DFT results

When Tl2Ba2USe6 [C2/m] is calculated with r2SCAN+rVV10, the volume is 35 Å³/atom. When YSc2Si4 [Immm] is calculated with r²SCAN, the volume is 18 Å³/atom. We ran r²SCAN on Sc3RuPd2 [P4/mmm] and found that its volume is 17 Å³/atom. When La8CoNiRh2 [Cmmm] is calculated with r²SCAN, the volume is 32 Å³/atom. We ran r2SCAN+U on Y3Ti3O8Se2 [P21/m] and found that its volume is 14 Å³/atom. We ran r²SCAN on Ca4Ag2Au5 [P2/m] and found that its volume is 23 Å³/atom. When CaYSc2 [P4mm] is calculated with r²SCAN, the volume is 31 Å³/atom. We ran r²SCAN on CsBeCrS3 [Cmcm] and found that its volume is 22 Å³/atom. When U2AsON [P3m1] is calculated with r²SCAN, the volume is 18 Å³/atom. We ran r²SCAN on Ba2RhZn2 [C2/m] and found that its volume is 30 Å³/atom. When RbCu4Br7 [Pmn21] is calculated with r2SCAN+rVV10, the volume is 27 Å³/atom. We ran r²SCAN on YHf2Ir2 [I4/mmm] and found that its volume is 22 Å³/atom.